First-principles data

The neutral point defect V_Si (site 2 of 5) in SnSi₁₁ (tin silicide) (P31m) (tin-rich, 36 atoms/cell) was studied in r2SCAN (remark: doubtful), where its formation energy E_f equals 3.04 eV.

Within HSE06, the neutral point defect Nb_Mo in TaNb₂Mo₂Si₁₀ (tantalum niobium molybdenum silicide) (Fmmm) (45-site supercell, all Δμ = 0 relative to the elemental phases) (remark: doubtful: it includes the strain energy of another functional's geometry) is found to have a formation energy E_f of -0.07 eV.

Within LDA, the neutral point defect Teᵢ in Nb₃WSeTe₇ (Cm) (36-site supercell, all Δμ = 0 relative to the elemental phases) (remark: doubtful: it includes the strain energy of another functional's geometry) is found to have a formation energy E_f of 1.40 eV.

Within PBEsol, the neutral point defect V_Cu in Cu₂ZnSnS₄ (copper zinc tin sulfide) (P-42m) (32-site supercell, all Δμ = 0 relative to the elemental phases) is found to have a formation energy E_f of 0.84 eV.

Within BEEF-vdW, a neutral S vacancy (site 3 of 4) in NbMoS2Se2 (Pm) (24-atom cell, from the pure elements) (remark: doubtful: it includes the strain energy of another functional's geometry) is found to have a formation energy E_f of 3.21 eV.

Within HSE06, the neutral point defect Pᵢ in In₇AlP₈ (indium aluminum phosphide) (Fmm2) (32-site supercell, all Δμ = 0 relative to the elemental phases) (remark: doubtful: it includes the strain energy of another functional's geometry) is found to have a formation energy E_f of 3.79 eV.

Within MACE-MPA-0 (machine-learned potential), the neutral point defect V_Ca in CaGe₃S₄ (Pm) (32-site supercell, all Δμ = 0 relative to the elemental phases) (remark: doubtful: it includes the strain energy of another functional's geometry) is found to have a formation energy E_f of 4.06 eV.

The neutral point defect V_Ti (site 1 of 3) in Ti₅Ru₆Al intermetallic (Immm) (24-site supercell, all Δμ = 0 relative to the elemental phases) was studied in PBEsol, where its formation energy E_f equals 4.96 eV.